formula	space group	method	mean Bader effective charge QB of Zr [e]	mean Bader effective charge QB of Ag [e]	mean Bader effective charge QB of Ge [e]
Zr2AgGe2	P4/mbm	DFT (r2SCAN)	1.44	-0.57	-1.15